Calculated properties

DFT (LDA) predicts that Co3 Ga1 Zn2 [No. 164] has a calculated band gap of 0.0 eV.
HLE17 gives ordered SnSe0.75Te0.25 [No. 6] (at the lattice parameters of Ge4Se3Te) a calculated band gap of 0.2 eV.
rSCAN gives N1 Ti1 Zr2 [No. 71] (remark: doubtful: it includes the strain energy of another functional's geometry) an energy of formation of -1.1 eV/atom.
WC gives MnF3 [C2/c] (spins 90° spiral) a net moment of 0.0 μB/atom.
DFT-r2SCAN predicts that As5 In7 Sb2 [No. 160] has an energy of formation of -0.3 eV/atom.
DFT-r2SCAN gives Cu4 Ga1 Mg3 [No. 139] a volume of 14 Å³/atom.
DFT (LDA) gives TeSO4 [C2/c] (at 4 GPa) a calculated smallest direct gap of 2.639 eV.
non-SCC DFTB+LJ (tight binding) predicts that C20H10N2 [No. 2] (at 6 GPa) (remark: doubtful) has a hole mass (harmonic mean over directions) of 4.155 m_e.
DFT-HSE06 gives Ti2Au4Cd3 [P-3m1] a density of states within about 0.2 eV of the Fermi level of 0.451 states/eV per atom.
PET-OMAD-S (machine-learned potential) predicts that In5Al3As4Sb4 [R3m] has a volume of 29 Å³/atom.
DFT-HSE06 predicts that Pt1 Ti7 [No. 225] has a calculated band gap of 0.0 eV.
PET-OMat-S (machine-learned potential) predicts that CdSnS2 [Pmmm] has a shear modulus (Hill average) of 23.82 GPa, a Young's modulus (Hill average) of 63.23 GPa, a Poisson's ratio (Hill average) of 0.327, a longitudinal speed of sound in a polycrystal of 4.165 km/s, a transverse speed of sound in a polycrystal of 2.111 km/s and an elastic Debye temperature of 248.0 K.
MACE-MPA-0 (machine-learned potential) predicts that Be1 Mg1 Se4 Zn2 [No. 39] has a shear modulus (Hill average) of 27.17 GPa, a Young's modulus (Hill average) of 70.70 GPa, a highest zone-centre vibration of the computed cell of 469.6 cm⁻¹, an energy relative to the I-42m order of 4.619 meV/atom, a Poisson's ratio (Hill average) of 0.301 and a longitudinal speed of sound in a polycrystal of 4.676 km/s.
DFT-HSE06 gives Al2 N3 O1 Ta1 [No. 71] a calculated band gap of 0.0 eV.
DFT-r2SCAN predicts that Al3 Ca2 Mg1 Pt4 [No. 115] has a volume of 19 Å³/atom.
mTASK predicts that Tl2SnSeTe [P21/m] has a hole mass (harmonic mean over directions) of 0.277 m_e.
DFT-HSE06 predicts that MnFe [Pmma] has a calculated band gap of 0.0 eV.
DFT-r2SCAN gives Si2CN4 [Aea2] a volume of 13 Å³/atom.
MACE-MPA-0 (machine-learned potential) predicts that Fe3Co [Immm] has an energy of formation of 0.0 eV/atom.
DFT-PBEsol gives Bi1 Ca4 Cl1 S2 [No. 139] a calculated band gap of 1.0 eV.
DFT-PBEsol predicts that Au6 In1 Sr2 [No. 225] (at 1.5 GPa) has a volume of 23 Å³/atom.
DFT (LDA) gives Ag1 Cu8 [No. 148] (remark: doubtful: it includes the strain energy of another functional's geometry) an energy of formation of 0.1 eV/atom.
DFT-PBEsol gives Au1 Cu1 I6 Rb2 [No. 139] a volume of 38 Å³/atom.
DFT-HSE06 gives Mg2InSbO6 [R3] (-2% uniaxial strain along [0001]) a mean transverse strain of 0.492 %.
DFT-HSE06 predicts that Au2 Sb1 Sn1 [No. 123] (uniaxial strain ε = -0.8% along [110]) has a calculated band gap of 0.0 eV.
DFT-HSE06 gives Ag8 Ta1 [No. 139] (biaxially strained by +1.6% in the (001) plane, cell otherwise fixed) a density of states within about 0.2 eV of the Fermi level of 0.520 states/eV per atom.
r²SCAN+D4 gives C18H10Se2 [No. 14] (remark: doubtful) a mean electron mass of 3.64 m_e.
SCAN+rVV10 gives α-TeO2 [P41212] a mean electron mass of 0.94 m_e.
DFT-PBEsol predicts that Al4Bi2SeS [I-4m2] has a density of states within about 0.2 eV of the Fermi level of 0.284 states/eV per atom.
DFT-PBEsol predicts that Mo7 Ta1 [No. 71] has a lowest optical phonon at the zone centre (negative if imaginary) of 103.2 cm⁻¹.
r²SCAN+rVV10 predicts that Pt1 S4 W1 [No. 10] has a volume of 19 Å³/atom.
DFT-r2SCAN predicts that Ge1 Mn1 Zr1 [No. 189] (at the lattice parameters of TaMnGe) has a density of states within about 0.2 eV of the Fermi level of 0.434 states/eV per atom, a spin polarisation near the Fermi level of 34.24 % and a largest spin moment on one atom of 2.822 μB.